Relaxed structures from a DFT study of Os on Ag's site at the coherent twin boundary on (111) in Ag (Fm-3m)

They can include metastable forms and reference structures, such as a clean host or a free molecule. Learned potentials proposed many of the starting structures, and made any amorphous part.

A guest at one site (Ag167Os), relaxed in r2SCAN:
168
Lattice="8.7081 -5.0276 0 0 10.0552 0 0 0 33.2044" pbc="T T T"
Ag 4.357 -2.516 -0.002
Ag 7.257 -2.513 0.002
Ag 0 0 0.001
Ag 2.903 -0.001 0.002
Ag 5.805 0 -0.001
Ag 1.451 2.515 0.002
Ag 4.351 2.512 -0.002
Ag 7.256 2.514 0.002
Ag 0 5.031 -0.002
Ag 2.903 5.028 -0.001
Ag 5.805 5.027 0.002
Ag 1.452 7.542 0.002
Ag 5.816 -3.358 2.384
Ag 1.452 -0.838 2.377
Ag 4.356 -0.84 2.368
Ag 7.257 -0.836 2.368
Ag 0 1.676 2.377
Ag 2.892 1.67 2.384
Ag 5.803 1.675 2.368
Ag 1.451 4.192 2.368
Ag 4.353 4.188 2.368
Ag 7.256 4.189 2.377
Ag 0 6.716 2.384
Ag 2.905 6.703 2.368
Ag 2.916 -1.683 4.73
Ag 5.813 -1.678 4.741
Ag 4.348 0.833 4.741
Ag 7.255 0.845 4.741
Ag 2.895 3.35 4.741
Ag 5.792 3.344 4.73
Ag 0 3.367 4.73
Ag 1.453 5.873 4.741
Ag 4.36 5.86 4.741
Ag 7.278 -4.202 4.768
Ag 1.43 0.826 4.768
Ag 0 8.404 4.768
Ag 4.349 -2.511 7.104
Ag 7.278 -2.548 7.104
Os 0 0 7.104
Ag 2.863 -0.001 7.104
Ag 5.805 0 7.104
Ag 1.431 2.48 7.104
Ag 4.36 2.517 7.104
Ag 7.276 2.549 7.104
Ag 0 5.021 7.104
Ag 2.903 5.028 7.104
Ag 5.845 5.027 7.104
Ag 1.432 7.577 7.104
Ag 7.278 -4.202 9.441
Ag 1.43 0.826 9.441
Ag 0 8.404 9.441
Ag 2.916 -1.683 9.478
Ag 5.813 -1.678 9.468
Ag 4.348 0.833 9.468
Ag 7.255 0.845 9.468
Ag 2.895 3.35 9.468
Ag 5.792 3.344 9.478
Ag 0 3.367 9.478
Ag 1.453 5.873 9.468
Ag 4.36 5.86 9.468
Ag 5.816 -3.358 11.824
Ag 1.452 -0.838 11.832
Ag 4.356 -0.84 11.84
Ag 7.257 -0.836 11.84
Ag 0 1.676 11.832
Ag 2.892 1.67 11.824
Ag 5.803 1.675 11.84
Ag 1.451 4.192 11.84
Ag 4.353 4.188 11.84
Ag 7.256 4.189 11.832
Ag 0 6.716 11.824
Ag 2.905 6.703 11.84
Ag 4.357 -2.516 14.21
Ag 7.257 -2.513 14.206
Ag 0 0 14.207
Ag 2.903 -0.001 14.206
Ag 5.805 0 14.209
Ag 1.451 2.515 14.206
Ag 4.351 2.512 14.21
Ag 7.256 2.514 14.206
Ag 0 5.031 14.21
Ag 2.903 5.028 14.209
Ag 5.805 5.027 14.206
Ag 1.452 7.542 14.206
Ag 7.256 -4.19 16.579
Ag 2.902 -1.676 16.581
Ag 5.807 -1.676 16.582
Ag 1.452 0.838 16.579
Ag 4.353 0.836 16.582
Ag 7.256 0.839 16.582
Ag 0 3.351 16.581
Ag 2.901 3.352 16.582
Ag 5.806 3.352 16.581
Ag 1.452 5.867 16.582
Ag 4.355 5.864 16.582
Ag 0 8.379 16.579
Ag 5.806 -3.352 18.955
Ag 1.451 -0.838 18.955
Ag 4.354 -0.84 18.955
Ag 7.258 -0.837 18.955
Ag 0 1.675 18.955
Ag 2.902 1.676 18.955
Ag 5.804 1.677 18.955
Ag 1.45 4.19 18.955
Ag 4.355 4.188 18.955
Ag 7.257 4.19 18.955
Ag 0 6.704 18.955
Ag 2.904 6.705 18.955
Ag 4.354 -2.514 21.331
Ag 7.256 -2.514 21.328
Ag 0 0 21.328
Ag 2.903 0 21.328
Ag 5.805 0 21.326
Ag 1.452 2.514 21.328
Ag 4.354 2.514 21.331
Ag 7.257 2.513 21.328
Ag 0 5.028 21.331
Ag 2.903 5.028 21.326
Ag 5.805 5.028 21.328
Ag 1.451 7.541 21.328
Ag 7.258 -4.19 23.706
Ag 2.902 -1.676 23.706
Ag 5.806 -1.676 23.706
Ag 1.45 0.837 23.706
Ag 4.354 0.838 23.706
Ag 7.256 0.838 23.706
Ag 0 3.351 23.706
Ag 2.902 3.352 23.706
Ag 5.806 3.352 23.706
Ag 1.452 5.866 23.706
Ag 4.354 5.865 23.706
Ag 0 8.381 23.706
Ag 4.354 -2.514 26.082
Ag 7.256 -2.514 26.085
Ag 0 0 26.085
Ag 2.903 0 26.085
Ag 5.805 0 26.086
Ag 1.452 2.514 26.085
Ag 4.354 2.514 26.082
Ag 7.257 2.513 26.085
Ag 0 5.028 26.082
Ag 2.903 5.028 26.086
Ag 5.805 5.028 26.085
Ag 1.451 7.541 26.085
Ag 5.806 -3.352 28.458
Ag 1.451 -0.838 28.458
Ag 4.354 -0.84 28.458
Ag 7.258 -0.837 28.458
Ag 0 1.675 28.458
Ag 2.902 1.676 28.458
Ag 5.804 1.677 28.458
Ag 1.45 4.19 28.458
Ag 4.355 4.188 28.458
Ag 7.257 4.19 28.458
Ag 0 6.704 28.458
Ag 2.904 6.705 28.458
Ag 7.256 -4.19 30.833
Ag 2.902 -1.676 30.832
Ag 5.807 -1.676 30.831
Ag 1.452 0.838 30.833
Ag 4.353 0.836 30.831
Ag 7.256 0.839 30.831
Ag 0 3.351 30.832
Ag 2.901 3.352 30.831
Ag 5.806 3.352 30.832
Ag 1.452 5.867 30.831
Ag 4.355 5.864 30.831
Ag 0 8.379 30.833

A guest at one site (Ag167Os, net moment 0.9 μB), relaxed in r2SCAN:
168
Lattice="8.7081 -5.0276 0 0 10.0552 0 0 0 33.2044" pbc="T T T"
Ag 7.266 -2.519 0.011
Ag -0.001 0 0.004
Ag 2.903 0 0.004
Ag 1.451 2.515 0.004
Ag 4.345 2.509 0.011
Ag 1.451 7.552 0.011
Ag 1.451 -0.816 2.393
Ag 4.367 -0.846 2.358
Ag 7.265 -0.839 2.368
Ag 0.019 1.665 2.393
Ag 2.884 1.665 2.393
Ag 5.8 1.67 2.368
Ag 8.705 1.683 2.368
Ag 1.451 4.205 2.358
Ag 4.346 4.188 2.368
Ag 7.243 4.182 2.358
Ag 2.905 6.711 2.368
Ag 5.811 6.697 2.368
Ag 7.293 -4.19 4.729
Ag 5.805 -1.676 4.728
Ag 2.885 -1.644 4.729
Os 1.451 0.838 4.726
Ag 4.318 0.838 4.729
Ag 7.257 0.838 4.729
Ag 0.018 3.321 4.729
Ag 2.884 3.321 4.729
Ag 5.805 3.352 4.728
Ag 1.451 5.866 4.728
Ag 4.354 5.866 4.729
Ag 0.018 8.411 4.729
Ag 4.347 -2.511 7.094
Ag 7.243 -2.506 7.103
Ag 0.021 0.012 7.07
Ag 2.881 0.012 7.07
Ag 5.799 0.005 7.094
Ag 1.451 2.489 7.07
Ag 4.368 2.522 7.103
Ag 7.264 2.517 7.094
Ag -0.001 5.02 7.094
Ag 2.904 5.02 7.094
Ag 5.812 5.032 7.094
Ag 1.451 7.526 7.103
Ag 2.905 -1.67 9.466
Ag 5.806 -1.676 9.467
Ag 1.451 0.838 9.468
Ag 4.35 0.833 9.466
Ag 7.257 0.838 9.464
Ag 0.006 3.351 9.466
Ag 2.897 3.351 9.466
Ag 5.805 3.351 9.467
Ag 8.706 3.357 9.466
Ag 1.451 5.867 9.467
Ag 4.354 5.866 9.464
Ag 7.261 5.861 9.466
Ag 5.804 -3.351 11.837
Ag 1.451 -0.838 11.839
Ag 4.355 -0.838 11.843
Ag 7.256 -0.837 11.837
Ag 0 1.676 11.839
Ag 2.903 1.676 11.839
Ag 5.807 1.676 11.837
Ag 1.451 4.191 11.843
Ag 4.355 4.191 11.837
Ag 7.256 4.189 11.843
Ag -0.001 6.702 11.837
Ag 2.903 6.702 11.837
Ag 7.257 -2.514 14.209
Ag 0 0 14.212
Ag 2.903 0 14.212
Ag 5.805 0.002 14.214
Ag 8.706 -0.001 14.214
Ag 1.451 2.514 14.212
Ag 4.354 2.514 14.209
Ag 7.259 2.513 14.214
Ag 2.904 5.026 14.214
Ag 5.806 5.03 14.214
Ag 1.451 7.542 14.209
Ag 4.352 7.541 14.214
Ag 7.257 -4.189 16.586
Ag 2.902 -1.676 16.586
Ag 5.805 -1.676 16.583
Ag 1.451 0.838 16.584
Ag 4.353 0.839 16.586
Ag 7.257 0.838 16.588
Ag 0 3.351 16.586
Ag 2.903 3.351 16.586
Ag 5.805 3.352 16.583
Ag 1.451 5.866 16.583
Ag 4.354 5.866 16.588
Ag 0.001 8.38 16.586
Ag 5.806 -3.351 18.959
Ag 1.451 -0.837 18.958
Ag 4.355 -0.839 18.959
Ag 7.256 -0.839 18.959
Ag 0.001 1.675 18.958
Ag 2.902 1.675 18.958
Ag 5.805 1.677 18.959
Ag 1.451 4.191 18.959
Ag 4.355 4.189 18.959
Ag 7.256 4.189 18.959
Ag 0.001 6.704 18.959
Ag 2.901 6.704 18.959
Ag 4.354 -2.514 21.332
Ag 7.258 -2.515 21.331
Ag 0 0 21.332
Ag 2.902 0 21.332
Ag 5.805 0 21.332
Ag 1.451 2.513 21.332
Ag 4.353 2.513 21.331
Ag 7.257 2.514 21.332
Ag 0 5.028 21.332
Ag 2.903 5.028 21.332
Ag 5.805 5.028 21.332
Ag 1.451 7.543 21.331
Ag 7.256 -4.19 23.709
Ag 2.903 -1.676 23.709
Ag 5.806 -1.676 23.707
Ag 1.451 0.838 23.71
Ag 4.355 0.838 23.709
Ag 7.257 0.838 23.712
Ag 0 3.352 23.709
Ag 2.903 3.352 23.709
Ag 5.805 3.351 23.707
Ag 1.451 5.866 23.707
Ag 4.354 5.866 23.712
Ag 0 8.379 23.709
Ag 4.355 -2.512 26.086
Ag 7.257 -2.514 26.087
Ag 0 0 26.087
Ag 2.903 0 26.087
Ag 5.805 -0.002 26.086
Ag 1.451 2.514 26.087
Ag 4.354 2.514 26.087
Ag 7.255 2.515 26.086
Ag 0.002 5.028 26.086
Ag 2.901 5.028 26.086
Ag 5.806 5.026 26.086
Ag 1.451 7.542 26.087
Ag 1.451 -0.838 28.461
Ag 4.354 -0.838 28.461
Ag 7.259 -0.838 28.458
Ag 0 1.676 28.461
Ag 2.902 1.676 28.461
Ag 5.805 1.674 28.458
Ag 8.707 1.677 28.458
Ag 1.451 4.189 28.461
Ag 4.352 4.19 28.458
Ag 7.257 4.19 28.461
Ag 2.904 6.705 28.458
Ag 5.806 6.702 28.458
Ag 7.257 -4.19 30.835
Ag 2.903 -1.676 30.835
Ag 5.808 -1.677 30.83
Ag 1.451 0.838 30.835
Ag 4.354 0.838 30.835
Ag 7.257 0.838 30.83
Ag 0 3.352 30.835
Ag 2.902 3.352 30.835
Ag 5.803 3.35 30.83
Ag 1.451 5.869 30.83
Ag 4.354 5.866 30.83
Ag 0 8.379 30.835
Ag 4.357 -2.515 33.199
Ag 5.808 -0.002 33.199
Ag 7.254 2.513 33.199
Ag 0 5.03 33.199
Ag 2.902 5.03 33.199
Ag 5.803 5.026 33.199

A guest at one site (Ag167Os, net moment 0.8 μB), relaxed in r2SCAN:
168
Lattice="8.7081 -5.0276 0 0 10.0552 0 0 0 33.2044" pbc="T T T"
Ag 4.357 -2.506 -0.002
Ag 7.262 -2.52 -0.002
Ag 2.903 0.022 0.024
Ag 1.47 2.503 0.024
Ag 4.335 2.503 0.024
Ag 7.252 2.508 -0.002
Ag 0.008 5.026 -0.002
Ag 5.798 5.026 -0.002
Ag 1.449 7.549 -0.002
Ag 5.805 -3.352 2.359
Ag 1.469 -0.807 2.359
Ag 4.336 -0.807 2.359
Ag 7.257 -0.838 2.359
Ag 0.036 1.676 2.359
Os 2.903 1.676 2.359
Ag 5.769 1.676 2.359
Ag 1.469 4.158 2.359
Ag 4.336 4.158 2.359
Ag 7.257 4.19 2.359
Ag 0 6.703 2.359
Ag 2.903 6.703 2.359
Ag 7.262 -4.184 4.72
Ag 5.798 -1.674 4.72
Ag 8.695 -1.669 4.73
Ag 1.471 0.849 4.694
Ag 4.335 0.849 4.694
Ag 7.252 0.844 4.72
Ag 2.903 3.329 4.694
Ag 5.818 3.359 4.73
Ag 1.449 5.858 4.72
Ag 4.356 5.858 4.72
Ag 0.008 8.381 4.72
Ag 2.903 8.365 4.73
Ag 7.255 -2.512 7.097
Ag 0.009 0.005 7.081
Ag 2.903 0 7.089
Ag 5.796 0.005 7.081
Ag 8.705 0 7.097
Ag 1.451 2.514 7.089
Ag 4.354 2.514 7.089
Ag 7.258 2.516 7.097
Ag 2.903 5.017 7.081
Ag 5.808 5.028 7.097
Ag 1.452 7.539 7.097
Ag 4.353 7.539 7.097
Ag 2.903 -1.676 9.471
Ag 5.807 -1.676 9.468
Ag 1.452 0.838 9.466
Ag 4.354 0.838 9.466
Ag 7.258 0.837 9.468
Ag 0 3.352 9.471
Ag 2.903 3.351 9.466
Ag 5.806 3.352 9.471
Ag 8.706 3.352 9.468
Ag 1.452 5.867 9.468
Ag 4.353 5.867 9.468
Ag 7.256 5.864 9.468
Ag 5.805 -3.352 11.845
Ag 1.451 -0.838 11.84
Ag 4.354 -0.838 11.84
Ag 7.257 -0.838 11.842
Ag 0 1.676 11.84
Ag 2.903 1.676 11.841
Ag 5.806 1.676 11.84
Ag 1.451 4.19 11.84
Ag 4.354 4.19 11.84
Ag 7.257 4.19 11.842
Ag 0 6.703 11.845
Ag 2.903 6.703 11.842
Ag 4.353 -2.513 14.215
Ag 7.258 -2.513 14.215
Ag 0 0 14.213
Ag 2.903 0 14.215
Ag 5.805 0 14.213
Ag 1.451 2.514 14.215
Ag 4.354 2.514 14.215
Ag 7.255 2.514 14.215
Ag 0 5.026 14.215
Ag 2.903 5.027 14.213
Ag 5.805 5.026 14.215
Ag 1.453 7.542 14.215
Ag 7.257 -4.19 16.587
Ag 5.806 -1.675 16.587
Ag 8.707 -1.675 16.59
Ag 1.452 0.839 16.587
Ag 4.353 0.839 16.587
Ag 7.256 0.837 16.587
Ag 2.903 3.351 16.587
Ag 5.807 3.353 16.59
Ag 1.452 5.865 16.587
Ag 4.353 5.865 16.587
Ag 0 8.38 16.587
Ag 2.903 8.378 16.59
Ag 5.805 -3.352 18.961
Ag 1.452 -0.837 18.961
Ag 4.354 -0.837 18.961
Ag 7.257 -0.838 18.961
Ag 0.001 1.676 18.961
Ag 2.903 1.676 18.96
Ag 5.805 1.676 18.961
Ag 1.452 4.189 18.961
Ag 4.354 4.189 18.961
Ag 7.257 4.19 18.961
Ag 0 6.703 18.961
Ag 2.903 6.703 18.961
Ag 4.353 -2.513 21.335
Ag 7.258 -2.513 21.335
Ag 2.903 0.001 21.334
Ag 5.807 -0.001 21.333
Ag 1.452 2.513 21.334
Ag 4.353 2.513 21.334
Ag 7.256 2.514 21.335
Ag 0 5.027 21.335
Ag 2.903 5.029 21.333
Ag 5.805 5.027 21.335
Ag 8.707 5.027 21.333
Ag 1.452 7.542 21.335
Ag 2.903 -1.675 23.712
Ag 5.807 -1.675 23.711
Ag 1.451 0.838 23.711
Ag 4.354 0.838 23.711
Ag 7.256 0.836 23.711
Ag 0.001 3.351 23.712
Ag 2.903 3.352 23.711
Ag 5.805 3.351 23.712
Ag 8.707 3.353 23.711
Ag 1.453 5.866 23.711
Ag 4.352 5.866 23.711
Ag 7.257 5.864 23.711
Ag 4.355 -2.512 26.088
Ag 7.257 -2.515 26.088
Ag 0 0 26.09
Ag 2.903 0 26.091
Ag 5.805 0 26.09
Ag 1.452 2.514 26.091
Ag 4.354 2.514 26.091
Ag 7.256 2.512 26.088
Ag 0.002 5.028 26.088
Ag 2.903 5.027 26.09
Ag 5.804 5.028 26.088
Ag 1.45 7.543 26.088
Ag 5.805 -3.352 28.46
Ag 1.451 -0.838 28.464
Ag 4.354 -0.838 28.464
Ag 7.259 -0.839 28.459
Ag 0 1.676 28.464
Ag 2.903 1.676 28.464
Ag 5.805 1.676 28.464
Ag 1.452 4.19 28.464
Ag 4.354 4.19 28.464
Ag 7.254 4.188 28.459
Ag 0 6.703 28.46
Ag 2.903 6.706 28.459
Ag 2.903 -1.666 30.845
Ag 5.808 -1.677 30.829
Ag 1.451 0.838 30.838
Ag 4.354 0.838 30.838
Ag 7.259 0.836 30.829
Ag 0.009 3.347 30.845
Ag 5.797 3.347 30.845
Ag 2.903 3.352 30.838
Ag 8.706 3.351 30.829
Ag 1.452 5.868 30.829
Ag 4.354 5.868 30.829
Ag 7.255 5.864 30.829
Ag 5.818 -0.007 33.192
Ag 2.903 5.043 33.192
Ag 8.695 5.02 33.192

A guest at one site (Ag167Os, net moment 0.8 μB), relaxed in r2SCAN:
168
Lattice="8.7081 -5.0276 0 0 10.0552 0 0 0 33.2044" pbc="T T T"
Ag 1.432 -0.827 2.323
Ag 4.349 -0.832 2.349
Ag 7.254 -0.845 2.349
Ag 0 1.654 2.323
Ag 5.813 1.677 2.349
Ag 1.454 4.182 2.349
Ag 4.359 4.196 2.349
Ag 7.276 4.201 2.323
Ag 2.895 6.705 2.349
Ag 5.792 -3.344 2.36
Ag 2.916 1.683 2.36
Ag 0 6.689 2.36
Ag 7.256 -4.189 4.713
Ag 2.894 -1.671 4.706
Ag 5.803 -1.675 4.722
Ag 1.452 0.838 4.713
Ag 4.356 0.84 4.722
Ag 7.257 0.835 4.722
Ag 0 3.341 4.706
Ag 2.905 3.353 4.722
Ag 5.814 3.357 4.706
Ag 1.451 5.863 4.722
Ag 4.352 5.867 4.722
Ag 0 8.379 4.713
Ag 4.352 -2.513 7.096
Ag 7.257 -2.513 7.091
Ag 0 0 7.091
Ag 2.903 0 7.091
Ag 5.805 0 7.096
Ag 1.451 2.514 7.091
Ag 4.356 2.515 7.096
Ag 7.256 2.514 7.091
Ag 0 5.026 7.096
Ag 2.903 5.028 7.096
Ag 5.805 5.027 7.091
Ag 1.452 7.541 7.091
Ag 7.256 -4.189 9.468
Ag 2.902 -1.675 9.469
Ag 5.807 -1.676 9.473
Ag 1.452 0.838 9.468
Ag 4.353 0.837 9.473
Ag 7.256 0.84 9.473
Ag 0 3.351 9.469
Ag 2.901 3.351 9.473
Ag 5.806 3.352 9.469
Ag 1.452 5.867 9.473
Ag 4.355 5.864 9.473
Ag 0 8.379 9.468
Ag 5.806 -3.352 11.845
Ag 1.451 -0.838 11.843
Ag 4.353 -0.84 11.844
Ag 7.259 -0.838 11.844
Ag 0 1.675 11.843
Ag 2.902 1.676 11.845
Ag 5.804 1.678 11.844
Ag 1.449 4.19 11.844
Ag 4.355 4.188 11.844
Ag 7.257 4.19 11.843
Ag 0 6.704 11.845
Ag 2.904 6.705 11.844
Ag 4.354 -2.514 14.22
Ag 7.257 -2.513 14.217
Ag 0 0 14.216
Ag 2.903 0 14.217
Ag 5.805 0 14.215
Ag 1.451 2.514 14.217
Ag 4.354 2.514 14.22
Ag 7.256 2.514 14.217
Ag 0 5.028 14.22
Ag 2.903 5.028 14.215
Ag 5.805 5.027 14.217
Ag 1.452 7.541 14.217
Ag 7.257 -4.19 16.59
Ag 2.902 -1.675 16.591
Ag 5.806 -1.675 16.59
Ag 1.451 0.838 16.59
Ag 4.354 0.837 16.59
Ag 7.256 0.838 16.59
Ag 0 3.351 16.591
Ag 2.902 3.352 16.59
Ag 5.806 3.352 16.591
Ag 1.452 5.866 16.59
Ag 4.354 5.865 16.59
Ag 0 8.38 16.59
Ag 5.804 -3.351 18.963
Ag 1.45 -0.837 18.964
Ag 4.353 -0.839 18.964
Ag 7.258 -0.838 18.964
Ag 0 1.674 18.964
Ag 2.904 1.677 18.963
Ag 5.805 1.677 18.964
Ag 1.45 4.19 18.964
Ag 4.355 4.189 18.964
Ag 7.258 4.19 18.964
Ag 0 6.702 18.963
Ag 2.903 6.705 18.964
Ag 4.354 -2.514 21.339
Ag 7.257 -2.515 21.336
Ag 0 0 21.34
Ag 2.902 0 21.336
Ag 5.805 0 21.334
Ag 1.451 2.513 21.336
Ag 4.354 2.514 21.339
Ag 7.257 2.515 21.336
Ag 0 5.028 21.339
Ag 2.903 5.028 21.334
Ag 5.806 5.028 21.336
Ag 1.451 7.542 21.336
Ag 7.257 -4.19 23.716
Ag 2.902 -1.676 23.716
Ag 5.807 -1.676 23.713
Ag 1.451 0.838 23.716
Ag 4.353 0.837 23.713
Ag 7.256 0.839 23.713
Ag 0 3.351 23.716
Ag 2.901 3.352 23.713
Ag 5.806 3.352 23.716
Ag 1.452 5.867 23.713
Ag 4.355 5.864 23.713
Ag 0 8.379 23.716
Ag 4.357 -2.515 26.089
Ag 7.257 -2.514 26.094
Ag 0 0 26.094
Ag 2.903 0 26.094
Ag 5.805 0 26.09
Ag 1.451 2.514 26.094
Ag 4.351 2.512 26.089
Ag 7.256 2.514 26.094
Ag 0 5.031 26.089
Ag 2.903 5.028 26.09
Ag 5.805 5.027 26.094
Ag 1.452 7.541 26.094
Ag 5.814 -3.357 28.475
Ag 1.452 -0.838 28.468
Ag 4.356 -0.84 28.459
Ag 7.257 -0.835 28.459
Ag 0 1.676 28.468
Ag 2.894 1.671 28.475
Ag 5.803 1.675 28.459
Ag 1.451 4.192 28.459
Ag 4.352 4.188 28.459
Ag 7.256 4.189 28.468
Ag 0 6.714 28.475
Ag 2.905 6.703 28.459
Ag 2.916 -1.683 30.822
Ag 5.813 -1.677 30.832
Ag 4.349 0.832 30.832
Ag 7.254 0.845 30.832
Ag 5.792 3.344 30.822
Ag 0 3.367 30.822
Ag 2.895 3.35 30.832
Ag 1.454 5.873 30.832
Ag 4.359 5.86 30.832
Ag 7.276 -4.201 30.858
Ag 1.432 0.827 30.858
Ag 0 8.401 30.858
Ag 4.354 -2.514 33.193
Ag 7.275 -2.545 33.193
Os 0 0 33.193
Ag 2.867 0 33.193
Ag 5.805 0 33.193
Ag 1.433 2.483 33.193
Ag 4.354 2.514 33.193
Ag 7.275 2.545 33.193
Ag 0 5.028 33.193
Ag 2.903 5.028 33.193
Ag 5.841 5.028 33.193
Ag 1.433 7.573 33.193
